Task: estimate the rev-vdW-DF2 result for an ordered monolayer of the thiol C11H22S (R-SH → RS* + H*, R = undec-10-enyl, H* on a surface anion) on bare anatase TiO2(101) (5.17 molecules per nm², 2 per cell) (remark: this kind of calculation missed its lab check; protons moved, so the layer isn't quite the equation's product).
Answer: film thickness from the topmost atom of the uncoated substrate to the topmost atom of the monolayer, ignoring hydrogen 13.9 Å

Q: What does rev-vdW-DF2 give for an ordered monolayer of the carboxylic acid C5H10O2 (R-COOH → RCOO* + ½ H2, R = butyl) on clean Cu(111) single-crystal surface (areal density 3.64 nm⁻², 1-molecule supercell) (remark: this kind of calculation missed its lab check)?
A: The film thickness from the topmost atom of the uncoated substrate to the topmost atom of the monolayer, ignoring hydrogen is 5.6 Å.

Q: What does rev-vdW-DF2 give for an ordered monolayer of the phosphonic acid C12H27O3P (R-PO(OH)2 → RPO3* + H2, R = dodecyl) on clean Ru(0001) single-crystal surface (areal density 3.17 nm⁻², 1-molecule supercell) (remark: this kind of calculation missed its lab check)?
A: The film thickness from the topmost atom of the uncoated substrate to the topmost atom of the monolayer, ignoring hydrogen is 11.7 Å.

Task: estimate the rev-vdW-DF2 result for an ordered monolayer of the thiol C6H6S (R-SH → RS* + ½ H2, R = phenyl) on unmodified TiN (100) surface (areal density 3.74 nm⁻², 1-molecule supercell) (remark: this kind of calculation missed its lab check).
Answer: film thickness from the topmost atom of the uncoated substrate to the topmost atom of the monolayer, ignoring hydrogen 5.2 Å